Simulation summary

PBE predicts that CoPd in P-6m2 has an electronic DOS in a window of about ±0.2 eV centered on the Fermi energy of 1.058 states/eV per atom, an average electron speed at the Fermi level of 3.264 10⁵ m/s, an electron spin polarization in an energy window around EF of -74.02 %, a highest spin magnetic moment among all atomic sites of 2.042 Bohr magnetons, a Drude plasma energy ħω_p averaged over directions of 6.209 eV and an ωp (basal plane) of 6.328 eV. When CoPd (phase not stated) is measured, the ordered moment is 2 μB (for Co, neutron diffraction).
PBE gives SrNi2Ge2 in I4/mmm an electronic DOS in a window of about ±0.2 eV centered on the Fermi energy of 0.644 states/eV per atom.
LAK gives tetragonal titanium dihydride a formation energy per atom of -0.49 eV per atom. In the lab, it shows a formation enthalpy of -144.3 kJ/mol, or -0.4985 eV/atom (298.15 K).
r2SCAN predicts that Co3NiSi8 in Pm-3m (+2% uniaxial strain along [110]) has a mass density of 5.030 g/cc, a mean nearest-neighbour (NN) spacing of 2.299 Å, a minimum first-shell distance around Co of 2.296 Å, a longest Co–X distance (X = first-shell neighbor) of 2.312 Å and a mean transverse normal strain of -0.606 %.